rhombohedral Al4C3 (R-3m)
functional: r2SCAN+rVV10
maximum M_2 (longitudinal acoustic mode): 3.31 10⁻¹⁵ s³/kg
largest Brillouin scattering figure of merit n⁷p²/ρv: 141 10⁻⁹ m² s/kg
pressure coefficient of the mean refractive index: -4.29 10⁻³ per GPa
maximum stress-optic coefficient: 8.98 per TPa